InGaZnO$_{4}$ in the amorphous state, O atom (bonded to 3 In and 1 Zn at 2.08 to 2.24 Å), undefected host, quenched structure no. 1; r2SCAN with semicore states (remark: such values missed their lab check; a learned potential made the glass); nuclear quadrupole coupling constant C_Q of ¹⁷O: -1.92 MHz